Computed values

## hexagonal Zr4C3As (P63/mmc, #194)
PBEsol results
formation energy: -1.01 eV per atom